DFT results

[r²SCAN] amorphous InGaZnO4, O atom (bonded to 3 In; 3.11 Å from the defect) (the lower in shift of 2 such) at an O vacancy holding one H (charge -1; as H on metal; the missing O was bonded to 1 In, 1 Ga and 1 Zn; nearest metals In at 1.5 Å, Ga at 1.6 Å, Ga at 2.6 Å, Ga at 3.5 Å and Ga at 3.6 Å) (remark: not checked against measurements; a learned potential made the glass; the structure isn't a minimum in HSE06; metals trap two of the electrons, and in HSE06 such forms are almost never as stable as charge +1; without the cell's charged background, about 0.2 eV higher per unit of positive charge; with the core hole its sign may differ): initial-state contribution to the O 1s binding energy shift from the average over O atoms in the defect-free film = -0.59 eV, initial-state contribution to the O 1s binding energy shift, referenced to the same atom with no defect present = -0.21 eV